{"compound": "Hf₂Hg", "space_group": "I4/mmm, #139", "method": "phonons alone in PBEsol, at 300 K", "electron mean free path λ (300 K) [nm]": 2.8}
{"compound": "Ba2InNbO6", "space_group": "Fm-3m", "method": "DFT-PBEsol", "calculated band gap [eV]": 3.6}
{"compound": "CaMnZnP2", "space_group": "P2/m", "method": "DFT-r2SCAN", "atomic volume [Å³ per atom]": 19}
{"compound": "MoTcZn", "space_group": "C2/m, #12", "system": "no spin", "method": "DFT-r2SCAN", "theoretical density [g cm⁻³]": 9.70, "cohesive energy (E_coh) [eV atom⁻¹]": 4.39, "DOS at EF [per eV per atom]": 0.682}